DFT results

r2SCAN meta-GGA predicts that an O atom (bonded to 3 Ga; 2.74 Å from the defect) (the higher in shift of 2 such) at interstitial H (charge -1; as H on metal; nearest metals Ga at 1.6 Å, Ga at 1.8 Å, Ga at 2.8 Å, Ga at 2.8 Å and Ga at 3.0 Å) in amorphous Ga2O3 (remark: not checked against measurements; a learned potential made the glass; usually not the lowest form at this charge; includes a lasting rearrangement of the glass; without the cell's charged background, about 0.2 eV higher per unit of positive charge; with the core hole its sign may differ) has a ΔEB(O 1s, initial state) with respect to the pristine-film O average of 0.11 eV and an initial-state O 1s core-level shift (CLS) from the same atom's binding energy in the pristine structure of -0.08 eV.
r2SCAN meta-GGA predicts that an O atom (bonded to 2 Ga and 1 Zn; 2.62 Å from the defect) at an O vacancy holding one H (charge +1; as H on metal; the missing O was bonded to 2 Ga and 1 Zn; nearest metals Ga at 2.1 Å, Zn at 2.4 Å, Ga at 2.5 Å, Ga at 2.6 Å and Zn at 3.2 Å) in amorphous gallium-zinc oxide (2:1 Ga:Zn) (remark: such values missed their lab check; a learned potential made the glass) has a ¹⁷O quadrupolar coupling constant C_Q of 5.24 MHz and an asymmetry ηQ of the quadrupole coupling tensor of 0.41.
HISS + one-dimensional multiphonon theory with HSE06 coupling predicts that zinc substituting for yttrium (Zn_Y) in cubic Y2O3 (Y site surrounded by 6 O atoms averaging 2.28 Å away, m_tot(q = +2) = 3 μB, m_tot(q = +1) = 2 μB, q = +2 not in its ground-state configuration) (remark: the same atoms are lower as another defect; the carrier changes its orbital on the way; the host also self-traps holes; such values missed their lab check badly, and real capture can be far faster) has a direct multiphonon hole capture cross-section at 300 K, charge state +1 of 1.4e-20 cm².
rev-vdW-DF2 gives an ordered monolayer of the sulfonic acid C10H5F17O3S (R-SO3H → RSO3* + ½ H2, R = 1H,1H,2H,2H-perfluorodecyl) on bare TiN(100) (3.2 molecules per nm², 2 per cell) a N_gauche in the tails of 0 per cell, an avg. no. of bonds to substrate of 2 per molecule and an average adsorbate–substrate bond length d(O–Ti) of 2.12 Å.
r2SCAN molecular dynamics gives a primary Si recoil in Si2N2O (sinoite-type lattice with c < b < a, bonded to 3 N, 1 O, 200-atom cell at 0 K, recoil direction about 3° from [001] and 12° from a bond to a neighbour, its line 0.2 Å off the Si atom 4.8 Å ahead) (remark: not checked against measurements) a stored energy E_stored of the relaxed displacement damage from a primary knock-on atom of 22.6 eV of 8.76 eV and a stored energy E_stored of the relaxed displacement damage from a primary knock-on atom of 24.8 eV of 8.60 eV.
optB88-vdW on rev-vdW-DF2 geometries gives an ordered monolayer of the carboxylic acid C11H5F17O2 (R-COOH → RCOO* + H*, R = 1H,1H,2H,2H-perfluorodecyl, H* on a surface anion) on bare GaN(10-10) (2.43 molecules per nm², 2 per cell) (remark: not checked against measurements) a reaction energy per molecule relative to the uncoated surface and gas-phase molecules (negative = favorable) of -4.66 eV.
r2SCAN meta-GGA gives a Ga atom (bonded to 4 O; 3.66 Å from the defect) at an O vacancy (charge +2; the missing O was bonded to 2 Ga and 1 Zn; nearest metals Ga at 1.9 Å, Zn at 2.6 Å, Ga at 2.6 Å, Ga at 3.3 Å and Zn at 3.4 Å) in amorphous In-Ga-Zn-O (In:Ga:Zn = 1:3:2) (remark: such values missed their lab check; a learned potential made the glass) a ⁷¹Ga NMR quadrupolar coupling parameter C_Q of -23.1 MHz and an asymmetry ηQ of the quadrupole coupling tensor of 0.52.
RPBE ΔSCF on r2SCAN+rVV10 geometries gives an O atom (bonded to H and C, and to Pt of the surface) of intact adsorbed iPrOH on bare Pt(111) (coverage 0.94 per nm²) an O 1s core-level binding energy relative to EF (calibrated against one experimental peak) of 532.16 eV.
rev-vdW-DF2 gives SiHCl3* dissociation to SiHCl2* + Cl* over Cl-precovered (8.1 nm⁻²), Si-terminated tetragonal MoSi2(112) (1.24 nm² of surface per periodic cell) (remark: this method missed its lab check on clean surfaces' barriers; the surface itself rearranges; the layer has a lower arrangement that the search missed; the layer rearranges into a higher form than its reference, and a lower one may exist; may include a further rebuilding of the surface) an activation energy from the adsorbed reactant of 2.72 eV.
LDA on r2SCAN+rVV10 geometries gives a free-standing (100) slab of antipolar orthorhombic (Pbca) Hf0.5Zr0.5O2 with 6 cation layers (10.0 × 5.2 × 5.1 Å cell setting, Hf/Zr ordered in alternate layers, substitutional NH on 2 O site(s) per 27 Å² of each surface) (remark: not checked against measurements; the bare film is only metastable) an E(products) − E(reactants) per O replaced by NH when the bare slab reacts with NH3 and liberates H2O of 0.758 eV.
LAK on r2SCAN geometries predicts that an In atom (bonded to 6 O; 3.11 Å from the defect) at interstitial H (charge -1; as a hydroxyl; nearest metals Zn at 2.4 Å, In at 2.5 Å, Zn at 2.7 Å, In at 2.8 Å and In at 3.0 Å) in amorphous In-Ga-Zn-O (In:Ga:Zn = 4:1:1) (remark: such values missed their lab check, which had only other elements; a learned potential made the glass; it may ionize in a larger cell; metals trap two of the electrons, and in HSE06 such forms are almost never as stable as charge +1) has a nuclear quadrupole interaction constant C_Q(¹¹⁵In) of -204 MHz.
DFT (PBEsol) gives the band of the rock of CH3 bonded to N (the 2nd highest in wavenumber of 3 such; one mode per cell) at the reacting site after the step SiMe2(NMe2)2 → SiMe2(NMe2)* + NMe2* on clean (-111) facet of m-HfO2 (cell covering 1.3 square nanometres) (remark: not checked against measurements; the product may have lower forms) a surface-normal component of the infrared intensity per cell of 0.2 km/mol.